Computed values

crystal	space group	method	remark	result
Ba3 F3 N1	#221	PET-MAD-S 1.6 (machine-learned potential)	-	modulus of rigidity (Hill average) 27.51 GPa; Young's modulus (Voigt–Reuss–Hill average) 70.22 GPa; elastic modulus C11 104.9 GPa; elastic modulus C12 25.93 GPa; elastic modulus C44 21.53 GPa; Poisson's ratio from the Hill-averaged bulk and shear moduli 0.276
Cl6 In1 K3	#148	Hartree-Fock	-	modulus of rigidity (Hill average) 6.92 GPa; Young's modulus (Voigt–Reuss–Hill average) 17.91 GPa; elastic modulus C11 25.95 GPa; elastic modulus C12 11.39 GPa; elastic modulus C13 8.52 GPa; elastic modulus C33 22.85 GPa
Ba1 Ir1 O6 Sn1	#149	HSE06	not the ground state	modulus of rigidity (Hill average) 37.10 GPa; Young's modulus (Voigt–Reuss–Hill average) 98.18 GPa; elastic modulus C11 190.9 GPa; elastic modulus C12 104.1 GPa; elastic modulus C13 52.28 GPa; elastic modulus C33 101.8 GPa
Li3 S1 Sb1 Se3	#8	PBEsol	-	modulus of rigidity (Hill average) 9.66 GPa; Young's modulus (Voigt–Reuss–Hill average) 25.94 GPa; maximum zone-centre phonon frequency ω_max of the modelled cell 399.3 cm-1; mixing energy relative to Li3SbS4 and Li3SbSe4 in the I-42m structure 0.048 meV/atom; Poisson's ratio from the Hill-averaged bulk and shear moduli 0.342; longitudinal acoustic velocity (polycrystalline average) 3.350 km s⁻¹
C1 Li1 N1 S1	#160	PET-OMAD-S (machine-learned potential)	-	modulus of rigidity (Hill average) 7.43 GPa; Young's modulus (Voigt–Reuss–Hill average) 19.33 GPa; elastic modulus C11 19.30 GPa; elastic modulus C12 9.90 GPa; elastic modulus C13 8.38 GPa; elastic modulus C33 72.72 GPa
Ca1 Pb4 S2 Se3	#8	PET-OMat-S (machine-learned potential)	-	modulus of rigidity (Hill average) 25.89 GPa; Young's modulus (Voigt–Reuss–Hill average) 66.01 GPa; maximum zone-centre phonon frequency ω_max of the modelled cell 193.2 cm-1; mixing energy relative to CaPb4S5 and CaPb4Se5 in the I4/m structure 7.031 meV/atom; Poisson's ratio from the Hill-averaged bulk and shear moduli 0.275; longitudinal acoustic velocity (polycrystalline average) 3.481 km s⁻¹
Ca2AuO2Br	R-3m	PBEsol	-	modulus of rigidity (Hill average) 22.65 GPa; Young's modulus (Voigt–Reuss–Hill average) 60.63 GPa; elastic modulus C11 99.02 GPa; elastic modulus C12 51.04 GPa; elastic modulus C13 37.64 GPa
LiScAgAl	F-43m	rev-vdW-DF2	-	modulus of rigidity (Hill average) 46.30 GPa; Young's modulus (Voigt–Reuss–Hill average) 115.3 GPa; elastic modulus C11 106.2 GPa; elastic modulus C12 60.02 GPa; elastic modulus C44 73.52 GPa; Poisson's ratio from the Hill-averaged bulk and shear moduli 0.245